DFT results

| Formula | Space group | Functional | m*h,a [m_0] |
|---|---|---|---|
| C18H20N4O8 | P-1 | r2SCAN+rVV10 | 7.0 |